Simulation summary

## monoclinic hafnium oxide, Nb atom occupying a Hf lattice site complexed with a Si atom occupying a Hf lattice site, charge 0, spin 1/2, about C1 symmetry, nucleus: O with 3 Hf at 2.11 to 2.24 Å and 1 Nb at 2.21 Å, 2.21 Å from the atom with the most spin
r2SCAN on HSE06 geometries results
remark: in a test radical the isotropic part was over 25% off the all-electron value
isotropic part of the ¹⁷O hyperfine tensor: -2.89 MHz
electron–nuclear dipolar coupling constant T for ¹⁷O (A∥ = A_iso + 2T): -3.89 MHz

## HZO (Pc), Y atom occupying a Zr lattice site complexed with an O vacancy, polar orthorhombic phase, Hf and Zr in alternate (001) planes, charge +2, spin 1/2, on the O site with 1 Hf and 2 Zr at a mean 2.11 Å, about C1 symmetry, nucleus: O with 2 Hf at 2.03 to 2.19 Å and 1 Zr at 2.15 Å, 4.97 Å from the atom with the most spin
hybrid DFT (HSE06) results
isotropic part of the ¹⁷O hyperfine tensor: -3.51 MHz
electron–nuclear dipolar coupling constant T for ¹⁷O (A∥ = A_iso + 2T): -3.69 MHz
¹⁷O quadrupolar coupling constant C_Q: 1.68 MHz
η_Q: 0.39
atomic spin population (Voronoi partitioning): 0.020 electrons
l = 0 projected spin population in the atom's PAW sphere: 0.001 electrons

## MgO (Fm-3m), F on O's site next to Ti on Mg's site, charge +1, spin 1, about C4v symmetry, nucleus: O with 6 Mg at 2.09 to 2.10 Å, 4.69 Å from the atom with the most spin, mean of 4 alike
hybrid DFT (HSE06) results
isotropic part of the ¹⁷O hyperfine tensor: -0.39 MHz
electron–nuclear dipolar coupling constant T for ¹⁷O (A∥ = A_iso + 2T): -0.14 MHz
¹⁷O quadrupolar coupling constant C_Q: -0.03 MHz
atomic spin population (Voronoi partitioning): 0.001 electrons

## wurtzite ZnO (P63mc), Ag on Zn's site next to interstitial H, charge +1, spin 1/2, about Cs symmetry, nucleus: O with 3 Zn at 2.01 Å and 1 Ag at 2.17 Å, 2.17 Å from the atom with the most spin
r2SCAN on HSE06 geometries results
remark: sensitive to the k-mesh; in a test radical the isotropic part was over 25% off the all-electron value
isotropic part of the ¹⁷O hyperfine tensor: -59.0 MHz
electron–nuclear dipolar coupling constant T for ¹⁷O (A∥ = A_iso + 2T): -35.0 MHz

## θ-alumina (C2/m), Mg atom occupying an Al lattice site complexed with a Mg atom occupying an Al lattice site, charge 0, spin 1, on the Al site with 6 O at a mean 1.93 Å and the Al site with 6 O at a mean 1.93 Å, about Ci symmetry, nucleus: O with 2 Al at 1.71 to 1.73 Å and 1 Mg at 1.96 Å, 2.85 Å from the atom with the most spin, mean of 2 alike
hybrid DFT (HSE06) results
isotropic part of the ¹⁷O hyperfine tensor: -2.08 MHz
electron–nuclear dipolar coupling constant T for ¹⁷O (A∥ = A_iso + 2T): -2.32 MHz
¹⁷O quadrupolar coupling constant C_Q: 2.99 MHz
η_Q: 0.33
atomic spin population (Voronoi partitioning): 0.026 electrons
l = 0 projected spin population in the atom's PAW sphere: 0.001 electrons

## monoclinic zirconia, Ru atom occupying a Zr lattice site, charge -3, spin 1/2, about C1 symmetry, nucleus: O with 1 Ru at 1.98 Å and 2 Zr at 1.98 to 2.08 Å, 1.98 Å from the atom with the most spin
r2SCAN on HSE06 geometries results
remark: this charge is never the stable one; in a test radical the isotropic part was over 25% off the all-electron value
isotropic part of the ¹⁷O hyperfine tensor: -6.34 MHz
electron–nuclear dipolar coupling constant T for ¹⁷O (A∥ = A_iso + 2T): -10.2 MHz

## zircon-type hafnium silicate, vanadium atom occupying a Hf lattice site, charge -1, spin 1, about Cs symmetry, nucleus: O with 1 Si at 1.59 Å and 1 Hf at 2.00 Å, 2.7 Å from the atom with the most spin
DD-PBE0 on HSE06 geometries results
isotropic part of the ¹⁷O hyperfine tensor: -6.75 MHz
electron–nuclear dipolar coupling constant T for ¹⁷O (A∥ = A_iso + 2T): -1.79 MHz
¹⁷O quadrupolar coupling constant C_Q: -3.55 MHz
atomic spin population (Voronoi partitioning): 0.020 electrons

## rutile titanium dioxide (P4₂/mnm), Al atom occupying a Ti lattice site complexed with a F atom occupying an O lattice site, charge -1, spin 1/2, about C1 symmetry, nucleus: O with 1 Al at 1.88 Å and 2 Ti at 1.89 to 1.98 Å, 1.98 Å from the atom with the most spin
r2SCAN on HSE06 geometries results
remark: in a test radical the isotropic part was over 25% off the all-electron value
isotropic part of the ¹⁷O hyperfine tensor: 2.56 MHz
electron–nuclear dipolar coupling constant T for ¹⁷O (A∥ = A_iso + 2T): 0.29 MHz